| compound | symmetry | method | remark | result |
|---|---|---|---|---|
| film of ZrN(100) on AgLaOS(001) | - | r2SCAN+rVV10 | this method failed a lab check: work of separation | work of separation 1.30 J/m² |
| ilmenite-type ZnTiO₃ | - | r2SCAN+rVV10 | - | V/N 10 Å³/atom |
| Pmmn Cu3Ge(100) on P63mc BeO(10-10) | - | r2SCAN+rVV10 | - | minimum distance across the interface d_min 2.17 Å; dipole-induced potential shift at the interface 0.792 eV |
| Ti₂GaN(0001) on MgO(100) | - | r2SCAN+rVV10 with HSE06 band edges | this method failed a lab check: a barrier's change between two metals on one substrate | n-type Schottky barrier 2.54 eV; p-type Schottky barrier 4.16 eV |
| 1L-arsenene/1L-Sb₂Te₃ | - | r2SCAN+rVV10 with HSE06 band edges | this method failed a lab check: barrier for holes | E_v(Sb₂Te₃) - E_v(arsenene) 0.463 eV |
| Ni(111) on top of MoN-terminated δ-MoN-structured MoN(11−20) | - | r2SCAN+rVV10 | - | work of separation 3.61 J/m²; work of adhesion (capped at twice the metal surface energy) 3.61 J/m²; Young's contact angle 62.6 °; interfacial distance 1.87 Å |
| YSi(001) on AlGaN₂(010) [wurtzite (10-10)] | - | r2SCAN+rVV10 with HSE06 band edges | this method failed a lab check: a barrier's change between two metals on one substrate | n-type Schottky barrier 1.82 eV; p-type Schottky barrier 2.57 eV |
| film of PrMg₂(111) on LaMg₂(111) | - | r2SCAN+rVV10 | - | work of separation 2.02 J/m²; minimum distance across the interface d_min 3.06 Å; CPD -0.592 eV |
| film of V(100) on AgLaOS(001), coincidence cell 2 | - | r2SCAN+rVV10 | - | minimum distance across the interface d_min 2.66 Å; dipole-induced potential shift at the interface 1.03 eV |
| TlPbBi | Cmc2₁, orthorhombic | r²SCAN | - | calculated band gap 0.0 eV |
| film of Cr(110) on c-BN(110) | - | r2SCAN+rVV10 | this method failed a lab check: work of separation | work of separation 2.97 J/m² |
| Fd-3m YRh2(110) on P21/m ZrSe3(001) | - | r2SCAN+rVV10 with HSE06 band edges | this method failed a lab check: a barrier's change between two metals on one substrate | n-type Schottky barrier 0.0313 eV; p-type Schottky barrier 0.915 eV |
| 1L-SbI₃/1L-antimonene | - | r2SCAN+rVV10 with HSE06 band edges | this method failed a lab check: barrier for holes | E_v(antimonene) - E_v(SbI₃) 1.55 eV |
| Ta(110) on HfO2(110) (polar orthorhombic hafnia structure) | - | r2SCAN+rVV10 | - | interfacial distance 1.65 Å |
| CaBi2Ta2O9 | Cmc21 | r²SCAN | - | formation energy -2.6 eV/atom |
| Pt₃Si(10-1) on cubic ZnS(110) | - | r2SCAN+rVV10 with HSE06 band edges | this method failed a lab check: a barrier's change between two metals on one substrate | n-type Schottky barrier 1.85 eV; p-type Schottky barrier 1.55 eV |